Calculated properties

1T-PdTe2; r2SCAN+rVV10; exfoliation energy: 39.2 meV/Å²; exfoliation energy without the dispersion term: 18.5 meV/Å²
TaSe5 (space group Cmcm); r2SCAN+D4; exfoliation energy: 14.6 meV/Å²
Hf2TaSe6 (space group P-31m); r2SCAN+D4; exfoliation energy: 16.1 meV/Å²; exfoliation energy without the dispersion term: 5.4 meV/Å²
Al5Ta24Se49 (space group Pm); r2SCAN+D4; exfoliation energy: 6.9 meV/Å²
Ti20S21 (titanium sulfide) (space group Pmm2); r2SCAN+rVV10; exfoliation energy: 35.1 meV/Å²; exfoliation energy without the dispersion term: 10.7 meV/Å²
Bi2O3 (bismuth oxide) (space group P4/nmm), orbitals: Bi O; r2SCAN+D4; exfoliation energy: 23.9 meV/Å²; share of Bi s at the top of a free layer's filled states: 20 %; share of Bi p at the top of a free layer's filled states: 2 %; share of O s at the top of a free layer's filled states: 0.00 %; share of O p at the top of a free layer's filled states: 76 %; share of Bi s at the bottom of a free layer's empty states: 4 %
LiBi2Te4 (lithium bismuth telluride) (space group R-3m); r2SCAN+rVV10; exfoliation energy: 23.3 meV/Å²; exfoliation energy without the dispersion term: 7.7 meV/Å²
BiS2 (bismuth sulfide) (space group C2/m); vdW-DF-cx; exfoliation energy: 32.7 meV/Å²
O9Te4 (space group R-3); r2SCAN+D4; exfoliation energy: 28.8 meV/Å²; exfoliation energy without the dispersion term: 14.7 meV/Å²
Cl3GaNi12Te20 (space group C2/m); r2SCAN+rVV10; exfoliation energy: 9.2 meV/Å²
Al8Cr7Se20 (aluminum chromium selenide) (space group C2/m); r2SCAN+rVV10; exfoliation energy: 15.5 meV/Å²
LiB8N8 (space group P3m1); r2SCAN+D4; exfoliation energy: 35.6 meV/Å²; exfoliation energy without the dispersion term: 19.1 meV/Å²
BiMnS3SbSe (space group Cmc2_1); r2SCAN+rVV10; exfoliation energy: 29.6 meV/Å²; exfoliation energy without the dispersion term: 13.3 meV/Å²
2H-NbS2; r2SCAN+rVV10; exfoliation energy: 22.7 meV/Å²; exfoliation energy without the dispersion term: 4.7 meV/Å²
CrTe3 (chromium telluride) (space group P-1); r2SCAN+D4; exfoliation energy: 16.9 meV/Å²; exfoliation energy without the dispersion term: 4.7 meV/Å²
HfTe2 (hafnium telluride) (space group P-3m1); optB86b-vdW; exfoliation energy: 25.2 meV/Å²
Se3SiV (space group R-3); r2SCAN+rVV10; exfoliation energy: 19.8 meV/Å²
GaCr8Te16 (gallium chromium telluride) (space group P-3m1); r2SCAN+rVV10; exfoliation energy: 30.0 meV/Å²; exfoliation energy without the dispersion term: 12.4 meV/Å²
MnHPO3·H2O (space group Cc); r2SCAN+U+rVV10; exfoliation energy: 13.0 meV/Å²